DFT results

compound; symmetry; functional; isotropic shear modulus μ (Hill approximation) [GPa]; modulus of elasticity (Hill average) [GPa]; elastic stiffness c11 [GPa]; elastic stiffness c12 [GPa]; elastic stiffness c13 [GPa]; elastic stiffness c33 [GPa]
Co3PdNi2; P3m1; MACE-MPA-0 (machine-learned potential); 97.97; 252.0; 344.8; 141.2; 105.8; 373.7